DFT results

formula, symmetry, case, theory, surface energy γ [J m-2]
(001)-oriented tetragonal La₂IrPd₃Ge₄ surface, P-4m2, -, DFT-r2SCAN, 1.17
(01-12)-oriented trigonal Cu₆ZnAl₃ surface, P3m1, -, DFT-r2SCAN, 0.49
RbYS2, R-3m, (0001) surface, DFT-r2SCAN, 0.53
(111)-oriented cubic Ni₇Ge surface, Fm-3m, -, DFT-r2SCAN, 1.88
(10-10)-oriented trigonal Ti₃NbAl₂C₂ surface, P3m1, -, DFT (LDA), 2.40
Sc2MgGa2, P4/mbm, (201) surface, DFT-r2SCAN, 1.24
(21-31)-oriented hexagonal NbS surface, P-6m2, -, r2SCAN+rVV10, 1.39
(111)-oriented tetragonal RuCuAl₂ surface, P4/mmm, -, DFT-r2SCAN, 1.71